Calculated properties

formula; symmetry; system; theory; remark; result
HfZrO4; Cmmm; Au on Zr's site, with the pure elements as reservoirs; HSE06; "a hybrid suits this metal reservoir poorly; not checked against measurements"; "formation energy with Fermi level in mid gap 11.78 eV; most stable charge with Fermi level in mid gap -1 e; formation energy with Fermi level at valence band top (charge +1) 10.91 eV; formation energy with Fermi level at valence band top (charge -1) 14.44 eV; formation energy with Fermi level at valence band top (charge -2) 17.25 eV; formation energy with Fermi level at valence band top (charge -3) 20.73 eV"
t-ZrO2; -; Er atom occupying a Zr lattice site (ErZr), Δμi = 0 for all elements, relative to the elemental phases; r2SCAN with HSE06 band edges; "the guest's 4f shell is frozen; not checked against measurements"; "formation energy with Fermi level in mid gap 0.72 eV; most stable charge with Fermi level in mid gap -1 e"
4H-SiC; -; W atom occupying a C lattice site (WC), Wyckoff 2b, 4 × Si at ⟨d⟩ = 1.88 Å, all Δμ = 0 relative to the elements; rev-vdW-DF2 with HSE06 band edges; "not converged with the cell's size; not checked against measurements"; "formation energy with Fermi level in mid gap 8.90 eV; most stable charge with Fermi level in mid gap 1 e"